Calculated properties

## orthorhombic Y3TaO7 (010)/tetragonal tungsten trioxide (001) interface
r²SCAN+rVV10 with HSE06 band edges results
valence offset (film less substrate): 0.84 eV
conduction offset (film less substrate): 4.25 eV

## P63/mmc Li3As(0001) on F-43m ZnS(110)
r²SCAN+rVV10 with HSE06 band edges results
valence offset (film less substrate): 1.81 eV
conduction offset (film less substrate): -0.52 eV